DFT results

## Ga2 S1 Te2 (I4_1md, #109)
HSE06 results
formation energy: -0.48 eV per atom